First-principles data

Calculations on Ca3SnSe4 [P4/mmm] with vdW-DF-cx yield a cell volume per atom of 26 A^3/atom.
Calculations on ZrTiO$_{4}$ [No. 47] with SevenNet-l3i5 (machine-learned potential) yield a cell volume per atom of 12 A^3/atom.